Calculated properties

crystal, space group, case, functional, surface energy [J m-2]
IrCo2Ni, P21/m, "(100) surface, 5.1 Å film", PBE, 2.52
α-copper indium diselenide(110) surface, -, 8.3 Å film, PET-OMat-S (machine-learned potential), 0.32